Simulation summary

With HSE06 hybrid DFT, we obtain for a vacancy on the yttrium sublattice paired with a vacancy on the oxygen sublattice in C-type yttrium(III) oxide (charge -2, spin 1/2, on the Y site with 6 O at a mean 2.28 Å, about C1 symmetry, nucleus: Y with 5 O at 2.22 to 2.30 Å, 4.2 Å from the atom with the most spin) (remark: hardly checked against measurements for such a metal; the orbital term is left out, and may be large; the isotropic part lacks core polarization) a ⁸⁹Y hyperfine A-tensor eigenvalue of smallest magnitude of -78.1 MHz, an intermediate-magnitude principal component of A(⁸⁹Y) of -79.4 MHz and a largest-magnitude principal value of the ⁸⁹Y hyperfine tensor of -99.4 MHz.
With HSE06 hybrid DFT, we obtain for Y on La's site next to a vacancy of O in hexagonal La2O3 [P-3m1] (charge +1, spin 1/2, on the O site with 6 La at a mean 2.73 Å, about Cs symmetry, nucleus: Y with 6 O at 2.19 to 2.61 Å, part of the defect, 3.97 Å from the atom with the most spin) (remark: the isotropic part lacks core polarization) a ⁸⁹Y hyperfine A-tensor eigenvalue of smallest magnitude of -14.3 MHz, an intermediate-magnitude principal component of A(⁸⁹Y) of -14.6 MHz and a largest-magnitude principal value of the ⁸⁹Y hyperfine tensor of -22.0 MHz.
Calculations on an yttrium substitutional on hafnium paired with an aluminum substitutional on hafnium in ordered Hf$_{0.5}$Zr$_{0.5}$O$_2$ [Pc] (polar orthorhombic phase, Hf and Zr in alternate (001) planes, charge -1, spin 1/2, about C1 symmetry, nucleus: Y with 7 O at 2.14 to 2.56 Å, part of the defect, 2.56 Å from the atom with the most spin) with HSE06 hybrid DFT (remark: this charge is never the stable one; the isotropic part lacks core polarization) yield a ⁸⁹Y hyperfine A-tensor eigenvalue of smallest magnitude of 0.85 MHz, an intermediate-magnitude principal component of A(⁸⁹Y) of 0.89 MHz and a largest-magnitude principal value of the ⁸⁹Y hyperfine tensor of -1.97 MHz.